## SnSe (space group P6_3/mmc, No. 194)
LDA results
mean density of states in a window of roughly ±0.2 eV centred on EF: 0.219 states/eV per atom
average electron speed at the Fermi level: 7.036 10⁵ m/s

## Ta3B2 (space group P4/mbm), -4.5% biaxial strain in the (110) plane
r2SCAN results
cell parameter a: 6.152 angstrom
unit cell dimension c: 3.145 angstrom
volumetric mass density: 15.80 g/cm³
average nearest-neighbour interatomic distance: 2.203 angstrom
distance from boron to the closest atom in its first coordination shell: 1.806 angstrom
d_max from B to its first coordination shell: 1.970 angstrom
experimental value: unstrained Ta3B2 (P4/mbm): density = 15 g/cm³ (X-ray); unstrained Ta3B2 (U3Si2 type, P4/mbm): a = 6.184 Å

## Sr2GeO4 (space group P2_1/c, No. 14)
rigid-ion Morse (force field) results
average volume per atom: 15.5 Å3/atom

## Pt2Co4Fe2Mn (space group P3m1, No. 156), biaxial ε∥ = +2%, (0001) plane
HSE06 results
remark: doubtful: the cells may be in different spin or electronic states, so their differences needn't come from the stated change
mean density of states in a window of roughly ±0.2 eV centred on EF: 0.294 states/eV per atom
spin polarisation in the vicinity of the Fermi level: -20.23 %
largest atomic spin magnetic moment: 3.752 μ_B